| Crystal | System | Theory | Remark | ¹⁷O NMR quadrupolar coupling parameter C_Q [MHz] | Electric-field-gradient (EFG) asymmetry η |
|---|---|---|---|---|---|
| a-InGaZnO4 model prepared by cooling at 3 K/ps | O atom (bonded to 2 In, 1 Ga and 1 Zn; 3.60 Å from the defect) at an O vacancy (charge 0; the missing O was bonded to 3 In and 1 Zn; nearest metals Zn at 1.7 Å, In at 1.8 Å, In at 2.6 Å, In at 3.1 Å and In at 3.3 Å) | DFT (r2SCAN) | such values missed their lab check; a learned potential made the glass | 1.58 | 0.80 |